Task: estimate the DFT-PBE result for LaBiS3 [P3m1, no. 156] (at the lattice parameters of LaYS3) (remark: doubtful).
Answer: static permittivity 30.0

Task: estimate the DFT-r2SCAN result for Tl3SbS3 [R3m, no. 160] (+1.5% [11-20] uniaxial strain).
Answer: static permittivity 20.5

Task: estimate the DFT (LDA) result for ordered Hf0.5Zr0.5O2 [Cmmm, no. 65].
Answer: static permittivity 28.2
Experiment gives Hf0.5Zr0.5O2 (alloy) a static permittivity of 61 (10 nm film, 1 kHz, zero bias, oxygen-deficient (0.1 s ozone dose), mixed orthorhombic/tetragonal, small-signal capacitance).

Task: estimate the DFT-PBEsol result for Al2SeS [Pmn21].
Answer: static permittivity 9.5

Task: estimate the DFT-PBEsol result for ordered Ge0.5Si2.5N4 [I-4, no. 82] (external pressure of 4 GPa).
Answer: static permittivity 9.8

Q: What does DFT-PBEsol give for Mg2CdZnO4 [Pm, no. 6] (remark: doubtful)?
A: The static permittivity is 8.1.

Q: What does DFT-PBEsol give for rock-salt KI?
A: The static permittivity is 5.4.
In experiments on it, the static permittivity is 5.1 (cubic).

Q: What does DFT-PBE give for ZnTe ((001) biaxial strain, ε = +1%) (remark: doubtful)?
A: The static permittivity is 12.3.
Measurements on unstrained ZnTe (cubic, F-43m) find a static permittivity of 9.7 (298 K).